* Pd11SiIn4 [No. 71], middle dopant–dopant configuration: DFT-r2SCAN shortest distance between the two Si atoms 4.159 Å
* Ta9Pd25Si2 [C2], far pair: DFT-r2SCAN shortest distance between the two Si atoms 4.773 Å
* Pd3K3Rb3SiC5 [No. 143], far configuration: DFT-HSE06 shortest distance between the two Si atoms 5.410 Å
* V7SiAl4C4 [Aem2], far pair: DFT-r2SCAN shortest distance between the two Si atoms 5.350 Å